am-InGaZnO4, O atom (bonded to 2 Ga and 1 Zn at 1.83 to 1.91 Å), pristine, quenched model 6 by LAK on r2SCAN geometries (remark: such values missed their lab check; a learned potential made the glass) → quadrupole coupling C_Q of ¹⁷O 5.05 MHz